Calculations on hexagonal lanthanum(III) oxide (P-3m1) with r²SCAN+rVV10 yield an E_f of -3.7 eV per atom. In the lab, it shows a formation enthalpy of -1793.7 kJ/mol (A-type, 298 K). With r²SCAN, we obtain for Ni5Pd12Zn (Cmmm) a calculated bandgap of 0.0 eV. With r²SCAN, we obtain for Li2Nd3In4 (C2/m) an E_f of -0.6 eV per atom. Calculations on ordered Hf0.5Zr1.5Se3 (C2/m) with r²SCAN+rVV10 yield a D_calc of 6.76 g cm⁻³, a decomposition energy (negative if stable) of 25 meV/atom, a cohesive energy (E_coh) of 5.64 eV per atom and a total density of states (TDOS) at EF of 0.47 per eV per atom. With G0W0 with the Bethe-Salpeter equation (from r²SCAN), we obtain for monoclinic zinc molybdenum oxide a calculated Eg^opt (G0W0+BSE) of 3.27 eV, a lowest direct exciton energy (G0W0+BSE) of 3.27 eV and a calculated Eb of the optical-gap exciton of 0.37 eV. In experiments on it, the band gap is 3.22 eV (wolframite). With r²SCAN+DMFT at 600 K with a fixed double counting, paramagnetic, we obtain for MnCo5Ga2 (I4/mmm) an energy gap from paramagnetic DMFT of 0.0 eV, a maximum instantaneous local moment along a single axis (DMFT) of 3.46 μB and a largest long-lived local moment along one axis in paramagnetic DMFT of 3.22 μB. Calculations on Ta4NiGa(211) (P4/mcc) (spin polarization neglected) with r²SCAN yield a surface energy σ of 2.7 J/m^2. Calculations on silicon monophosphide (P63/mmc) with r²SCAN+rVV10 yield a D_calc of 2.38 g cm⁻³, a decomposition energy (negative if stable) of -39 meV/atom and a cohesive energy (E_coh) of 4.35 eV per atom. Measurements on SiP (Cmc21) find a density of 2.4 g/cm³ (powder). Calculations on RbHgSb (P63/mmc) (type: half-Heusler) with MS2 yield a relative energy of the half-Heusler phase of 283 meV/atom. Calculations on the (110) surface of LaSiAs3 (Pna21) with r²SCAN (remark: perhaps lowered by a distortion) yield a surface energy σ of 0.6 J/m^2. With DD-r²SCANH with spin-orbit coupling, we obtain for Au3PSe4 (P-3m1) a calculated bandgap of 2.2 eV. With r²SCAN, we obtain for Ti3Co5 (Cmmm) a volume of 13 A^3/atom. With r²SCAN, we obtain for Ba2SrIr (Immm) a D_calc of 4.91 g cm⁻³, a decomposition energy (negative if stable) of 17 meV/atom, a cohesive energy (E_coh) of 3.46 eV per atom and a total density of states (TDOS) at EF of 0.65 per eV per atom. With r²SCAN+rVV10, we obtain for lead monotelluride(11-24) (P63/mmc) a surface energy σ of 0.4 J/m^2. Calculations on defect chalcopyrite mercury gallium telluride (I-4) with r²SCAN yield a D_calc of 6.17 g cm⁻³, a decomposition energy (negative if stable) of -20 meV/atom and a cohesive energy (E_coh) of 2.55 eV per atom. In the lab, it shows a density of 6.42 g/cm³ (tetragonal defect chalcopyrite type, directly measured density). Calculations on Ni2CrS4 (Imma) with r²SCAN yield a magnetic moment of 0.3 Bohr magnetons per atom.